crystal & space group & system & method & remark & result \\
\hline
MgGe$_2$O$_5$ & No. 2 & - & DFT (LDA) & doubtful & reciprocal of the direction-averaged inverse hole effective mass 2.890 mₑ \\
Fe$_2$K$_2$O$_3$F$_2$ & No. 12 & - & DFT (r2SCAN) & - & largest local spin magnetic moment μ$_{spin}$ 3.940 μB \\
HfTiGe2 & Pmma & -0.75% biaxial strain in the (001) plane & DFT (LDA) & - & average volume per atom 16 Å³/atom \\
Ti2PdNiSi4 & Pm & at 4.5 GPa & PET-OMat-S (machine-learned potential) & - & average volume per atom 14 Å³/atom \\
cerussite (lead carbonate) & - & at the lattice parameters of CaCO$_3$ & DFT (PBE) & - & conduction-band effective mass 0.47 mₑ \\
lead tin oxide (PbSnO$_2$) & No. 11 & - & PBE+D3(BJ) & - & E − E(Pmma ordering) -4.632 meV per atom \\
NiAu intermetallic & No. 12 & -2% (100) biaxial strain & DFT (PBE) & - & electronic DOS in a window of about ±0.2 eV centered on the Fermi energy 1.201 states/eV per atom; spin polarization ratio near the Fermi energy -64.94 %; largest local spin magnetic moment μ$_{spin}$ 0.489 μB; E$_{strained}$ − E$_{unstrained}$ 11.15 meV per atom; average in-plane stress (σ$_{xx}$ + σ$_{yy}$)/2 (tensile > 0) -6.482 GPa \\
ordered MoS$_{0.5}$Se$_{1.5}$ & No. 164 & P$\bar{3}$m1 atomic arrangement with 5% mixed pairs & r²SCAN+rVV10 & - & calculated energy gap 0.7 eV \\